DFT results

A surface Hf atom (bonded to 6 O, and to O of the adsorbate; 1.5 Å below the adsorbate-free surface's top heavy atom) beside the adsorbed product of the step O-HfBr3* + H2O → O-HfBr2(OH)* + HBr (earlier: HfBr4 binds at O-H and loses Br as HBr) on monoclinic HfO₂(1̄11) hydroxylated to 2.3 bridged and 2.3 terminal OH groups/nm² (coverage 0.76 per nm²) was studied in HSE06 ΔSCF on r²SCAN+rVV10 geometries (remark: its lab check passed, but had no case like this; its calibration, in a metal, may not carry over; the product may have lower forms; less sure for a transition metal in a compound), where its Hf 4f7/2 BE (vs. E_vac of the adsorbate-free surface, one-point calibration to experiment) equals 21.49 eV.